Computed values

With r²SCAN, we obtain for KLi₂GdN₂ [P3̄m1, no. 164] a maximum local magnetic moment of 6.92 Bohr magnetons, a magnetisation μ0M of 0.96 T and a lowest energy among non-FM spin configurations, referenced to FM of 0.0 meV per magnetic atom. Calculations on FeCrVO₇ [R3, no. 146] with r2SCAN+U yield a maximum local magnetic moment of 3.94 Bohr magnetons, a magnetisation μ0M of 0.00 T and a lowest energy among non-FM spin configurations, referenced to FM of -7 meV per magnetic atom. With r²SCAN, we obtain for MnS [P63/mmc] a maximum local magnetic moment of 4.24 Bohr magnetons, a magnetisation μ0M of 0.00 T and a lowest energy among non-FM spin configurations, referenced to FM of -221 meV per magnetic atom. As measured, MnS (α, Fm-3m) has an ordered moment of 5 μB (for Mn, low temperature, neutron diffraction). Calculations on Lu₁₀Mn₁₂AlC₁₈ [I4̄3m, no. 217] with r²SCAN yield a maximum local magnetic moment of 1.59 Bohr magnetons, a magnetisation μ0M of 0.00 T, a magnitude of the spin polarization at the Fermi level of 0.0 % and a lowest energy among non-FM spin configurations, referenced to FM of -81 meV per magnetic atom. Calculations on Ba2AgNbO6 [Fm-3m] with r²SCAN yield a maximum local magnetic moment of 0.63 Bohr magnetons, a magnetisation μ0M of 0.00 T and a lowest energy among non-FM spin configurations, referenced to FM of -105 meV per magnetic atom. With r²SCAN, we obtain for W₄MnFeB₄ [P4/m, no. 83] a maximum local magnetic moment of 2.45 Bohr magnetons, a magnetisation μ0M of 0.00 T, a magnitude of the spin polarization at the Fermi level of 0.0 % and a lowest energy among non-FM spin configurations, referenced to FM of -73 meV per magnetic atom. With r2SCAN+rVV10, we obtain for LuZr₅CdIn [P4/mmm, no. 123] (remark: the magnetic order is undecided) a maximum local magnetic moment of 0.10 Bohr magnetons, a magnetisation μ0M of 0.03 T, a magnitude of the spin polarization at the Fermi level of 7 % and a lowest energy among non-FM spin configurations, referenced to FM of 1 meV per magnetic atom. Calculations on MnRhGe [Pnma, no. 62] with GGA-PBE yield a maximum local magnetic moment of 3.47 Bohr magnetons, a magnetisation μ0M of 0.96 T, a magnitude of the spin polarization at the Fermi level of 25 % and a lowest energy among non-FM spin configurations, referenced to FM of 31 meV per magnetic atom. Calculations on PbEuTi₂O₆ [Cmmm, no. 65] with r²SCAN yield a maximum local magnetic moment of 6.62 Bohr magnetons, a magnetisation μ0M of 0.00 T, a magnitude of the spin polarization at the Fermi level of 0.0 % and a lowest energy among non-FM spin configurations, referenced to FM of -1 meV per magnetic atom. Calculations on Co2FeBO6 [Pnma] with r2SCAN+U yield a maximum local magnetic moment of 3.86 Bohr magnetons, a magnetisation μ0M of 0.00 T and a lowest energy among non-FM spin configurations, referenced to FM of -36 meV per magnetic atom. With GGA-PBE, we obtain for Ce₃InH [Pm3̄m, no. 221] a maximum local magnetic moment of 0.86 Bohr magnetons, a magnetisation μ0M of 0.38 T, a magnitude of the spin polarization at the Fermi level of 28 % and a lowest energy among non-FM spin configurations, referenced to FM of 15 meV per magnetic atom. Calculations on NbMn6Ga2Ge4 [P6/mmm] with r²SCAN yield a maximum local magnetic moment of 2.58 Bohr magnetons, a magnetisation μ0M of 0.00 T, a magnitude of the spin polarization at the Fermi level of 0.0 % and a lowest energy among non-FM spin configurations, referenced to FM of -23.1 meV per magnetic atom.